## trigonal Zr$_{2}$TiS$_{2}$Se$_{4}$ [P3m1, trigonal], zirconium-site niobium (NbZr) (next to 6 Se), 1/8 substitution
r2SCAN+SOC results
remark: doubtful: it includes the strain energy of another functional's geometry
ΔE$_{sub}$: 1.95 eV

## monoclinic Rh$_{7}$Pt$_{5}$ [C2/m, monoclinic], rhodium-site gold (AuRh) (next to 5 Pt and 7 Rh), 1/21 substitution
GGA-PBEsol results
ΔE$_{sub}$: 0.69 eV

## monoclinic ordered Ta$_{0.875}$Nb$_{0.125}$C [P2/m, monoclinic], carbon-site silicon (SiC) (site 4 of 4), 1/16 substitution
SG4 results
remark: doubtful: it includes the strain energy of another functional's geometry
ΔE$_{sub}$: 3.53 eV

## chalcopyrite CuInTe$_{2}$, indium-site lutetium (LuIn), 1/8 substitution
r2SCAN meta-GGA results
remark: doubtful
ΔE$_{sub}$: -1.62 eV

## cubic Sc$_{4}$Ge$_{3}$ [I$\bar{4}$3d, cubic], germanium-site indium (InGe), 1/12 substitution
HSE06 hybrid DFT results
ΔE$_{sub}$: 1.73 eV

## orthorhombic Gd$_{3}$InO$_{6}$ [Cmc2$_{1}$, orthorhombic], indium-site mercury (HgIn), 1/4 substitution
PET-OMat-S (machine-learned potential) results
ΔE$_{sub}$: 2.85 eV

## HfNbN2 [P-6m2], Ta substituting for Nb (site 1 of 2), 1 in 12
HSE06 hybrid DFT results
ΔE$_{sub}$: 0.08 eV

## γ-GaSe [R3m, rhombohedral], gallium-site indium (InGa) (site 2 of 2), 1/14 substitution
r2SCAN+rVV10+SOC results
remark: doubtful: it includes the strain energy of another functional's geometry
ΔE$_{sub}$: 0.15 eV

## rhombohedral Ca$_{2}$IrB [R3m, rhombohedral], boron-site gallium (GaB), 1/13 substitution
GGA-PBEsol results
remark: doubtful
ΔE$_{sub}$: -0.61 eV

## trigonal ordered CdS$_{0.5}$Te$_{0.5}$ [P3m1, trigonal], sulfur-site arsenic (AsS) (site 2 of 3), 1/9 substitution
r2SCAN+D4 results
remark: doubtful: it includes the strain energy of another functional's geometry
ΔE$_{sub}$: 2.00 eV

## Bi2CuO4 [P4/ncc], Zn substituting for Bi, 1 in 8
AM05 results
remark: not the ground state; doubtful: it includes the strain energy of another functional's geometry
ΔE$_{sub}$: 0.34 eV

## rhombohedral Ta$_{3}$WO$_{6}$ [R3, rhombohedral], tantalum-site zirconium (ZrTa) (site 3 of 3), 1/12 substitution
r2SCAN meta-GGA results
remark: doubtful: the cells may differ in a second way, such as a distortion that only some of them made, so their differences needn't come from the stated change
ΔE$_{sub}$: -2.62 eV

## rhombohedral AgAsO$_{3}$ [R$\bar{3}$, rhombohedral], silver-site copper (CuAg), 1/8 substitution
r2SCAN meta-GGA results
ΔE$_{sub}$: 0.16 eV

## L12 Fe$_{3}$Pt, platinum-site nickel (NiPt), 1/8 substitution
HSE06 hybrid DFT results
remark: doubtful: it includes the strain energy of another functional's geometry
ΔE$_{sub}$: 0.22 eV

## layered perovskite Sr$_{2}$RuO$_{4}$, strontium-site yttrium (YSr), 1/10 substitution
N12 results
remark: doubtful: it includes the strain energy of another functional's geometry
ΔE$_{sub}$: -1.46 eV

## karrooite (MgTi$_{2}$O$_{5}$) [Cmcm, orthorhombic], oxygen-site selenium (SeO) (next to 1 Mg and 3 Ti), 1/30 substitution
HSE06 hybrid DFT results
ΔE$_{sub}$: 6.11 eV

## orthorhombic Ag$_{5}$Cu$_{3}$ [Pmm2, orthorhombic], silver-site gold (AuAg) (next to 7 Ag and 6 Cu), 1/20 substitution
SG4 results
remark: doubtful: it includes the strain energy of another functional's geometry
ΔE$_{sub}$: -0.33 eV

## In5GaSb6 [Cm], Bi substituting for Sb (site 4 of 6), 1 in 18
SCAN results
remark: doubtful: it includes the strain energy of another functional's geometry
ΔE$_{sub}$: 0.25 eV

## rhombohedral Ta$_{2}$V$_{3}$Ni [R$\bar{3}$m, rhombohedral], tantalum-site molybdenum (Mo$_\text{Ta}$), 1/8 substitution
HSE06 hybrid DFT results
remark: doubtful: it includes the strain energy of another functional's geometry
ΔE$_{sub}$: 0.51 eV

## monoclinic SnS [P2$_{1}$/m, monoclinic], sulfur-site tellurium (TeS), 1/16 substitution
vdW-DF3-opt2 results
remark: doubtful: it includes the strain energy of another functional's geometry
ΔE$_{sub}$: 0.94 eV

## Nb8AsP7 [Amm2], Pb substituting for P (site 4 of 5), 1 in 14
r2SCAN+rVV10 results
ΔE$_{sub}$: 4.43 eV

## bridgmanite (MgSiO$_{3}$), oxygen-site selenium (SeO) (4-fold site), 1/24 substitution
r2SCAN meta-GGA results
ΔE$_{sub}$: 8.76 eV

## Mg7NiO8 [P4/mmm], Cu substituting for Mg (site 3 of 4), 1 in 28
r2SCAN meta-GGA results
remark: doubtful
ΔE$_{sub}$: 4.86 eV

## Hf2ZrSn2Se10 [P-1], S substituting for Se (next to 1 Hf and 2 Sn), 1 in 20
HSE06+D3(BJ) results
remark: doubtful: it includes the strain energy of another functional's geometry
ΔE$_{sub}$: -0.26 eV

## cubic Y$_{6}$In$_{2}$C [Fm$\bar{3}$m, cubic], carbon-site silicon (SiC), 1/4 substitution
r2SCAN meta-GGA results
ΔE$_{sub}$: 1.81 eV

## 2H-WTe$_{2}$, tungsten-site platinum (PtW), 1/8 substitution
r2SCAN meta-GGA results
remark: doubtful: it includes the strain energy of another functional's geometry
ΔE$_{sub}$: 1.16 eV

## Au2AgAlTe4 [I-42m], Bi substituting for Au, 1 in 8
GGA-PBEsol results
ΔE$_{sub}$: -0.04 eV

## orthorhombic YCo$_{2}$AlC [Cmcm, orthorhombic], cobalt-site copper (CuCo), 1/12 substitution
r2SCAN meta-GGA results
ΔE$_{sub}$: 0.45 eV

## orthorhombic La$_{2}$Rh$_{4}$AgAs$_{3}$ [C222, orthorhombic], rhodium-site palladium (PdRh) (site 2 of 3), 1/12 substitution
PET-OMat-S (machine-learned potential) results
ΔE$_{sub}$: 0.22 eV

## orthorhombic Pd$_{3}$B [Pnma, orthorhombic], palladium-site copper (CuPd) (13-fold site), 1/24 substitution
HSE06 hybrid DFT results
remark: doubtful: it includes the strain energy of another functional's geometry
ΔE$_{sub}$: 0.49 eV

## perovskite LaLuO$_{3}$, lanthanum-site barium (BaLa), 1/8 substitution
PET-OMat-S (machine-learned potential) results
ΔE$_{sub}$: 3.05 eV

## La3SnO3 [P-1], S substituting for O (site 3 of 3), 1 in 12
BEEF-vdW results
remark: doubtful: it includes the strain energy of another functional's geometry
ΔE$_{sub}$: 2.54 eV